DFT results

With r2SCAN+rVV10, we obtain for Eu2RuH6 in Fm-3m, no. 225 a compression modulus of 59 GPa.
With r2SCAN+rVV10, we obtain for GaAlP2 in I-42d a compression modulus of 91 GPa.